First-principles data

nickel orthovanadate (Cmce)
functional: revPBE+D3
remark: D3 may have made this false
isotropic shear modulus: 63.4 GPa
Young's modulus of a randomly oriented polycrystal: 166 GPa
Poisson's ratio (polycrystalline average): 0.306
stiffness matrix element C11: 222 GPa
stiffness matrix element C12: 101 GPa
stiffness matrix element C13: 98.9 GPa